(102) chalcopyrite GaSb$_{0.5}$As$_{0.5}$ surface / r²SCAN (remark: on (102), C next to Ga, H to As and Ga) / CH$_4$ dissociation barrier starting from the gas-phase molecule at the r2SCAN level 1.831 eV / kinetic barrier to dissociation of surface-bound CH$_4$ with the r2SCAN meta-GGA 1.92 eV / r2SCAN transition-state energy for CH$_4$ dissociation 1.83 eV
YMn2GeC in Cmcm, No. 63, (112) facet / r²SCAN (remark: on (112), next to Mn) / CH$_4$ dissociation barrier starting from the gas-phase molecule at the r2SCAN level 1.151 eV
Ni2CrS4 in Imma, (110) surface / r²SCAN (remark: on the NiCrS4 side of (110), C next to Cr, H to S) / CH$_4$ dissociation barrier starting from the gas-phase molecule at the r2SCAN level 1.482 eV / kinetic barrier to dissociation of surface-bound CH$_4$ with the r2SCAN meta-GGA 1.58 eV / r2SCAN transition-state energy for CH$_4$ dissociation 1.48 eV / dissociative chemisorption energy of CH$_4$ with fragments on neighbouring sites at the r²SCAN level 1.04 eV
(110) Cu$_8$Sn surface in I4/mmm, no. 139 / r²SCAN (remark: on the Cu side of (110), next to Cu) / CH$_4$ dissociation barrier starting from the gas-phase molecule at the r2SCAN level 1.396 eV / dissociative chemisorption energy of CH$_4$ with fragments on neighbouring sites at the r²SCAN level 0.75 eV / r2SCAN transition-state energy for CH$_4$ dissociation 1.40 eV
(0001) Hf$_4$SnC$_3$ surface in P6$_3$/mmc, no. 194 / r²SCAN (remark: on the Hf side of (0001), next to Hf) / CH$_4$ dissociation barrier starting from the gas-phase molecule at the r2SCAN level 0.27 eV / dissociative chemisorption energy of CH$_4$ with fragments on neighbouring sites at the r²SCAN level -2.47 eV / r2SCAN transition-state energy for CH$_4$ dissociation 0.27 eV
(0001) Zr$_2$Zn$_3$Al surface in R$\bar{3}$m, no. 166 / r²SCAN (remark: on the Zr side of (0001), next to Zr) / CH$_4$ dissociation barrier starting from the gas-phase molecule at the r2SCAN level 0.763 eV / kinetic barrier to dissociation of surface-bound CH$_4$ with the r2SCAN meta-GGA 1.02 eV / r2SCAN transition-state energy for CH$_4$ dissociation 0.76 eV